| Formula | System | Theory | Remark | O 1s XPS binding energy shift (initial-state approximation) referenced to the mean of all O sites in the defect-free film [eV] | Initial-state O 1s core-level shift (CLS) from the same atom's binding energy in the pristine structure [eV] |
|---|---|---|---|---|---|
| a-InGaZnO4 model prepared by cooling at 3 K/ps | O atom (bonded to 1 Ga and 2 Zn; 2.75 Å from the defect) at interstitial H (charge +1; as a hydroxyl; nearest metals Zn at 2.6 Å, Ga at 2.6 Å, Zn at 2.7 Å, In at 2.8 Å and In at 3.2 Å) | r2SCAN | not checked against measurements; a learned potential made the glass; includes a lasting rearrangement of the glass; without the cell's charged background, about 0.2 eV higher per unit of positive charge; with the core hole its sign may differ | -0.16 | 0.28 |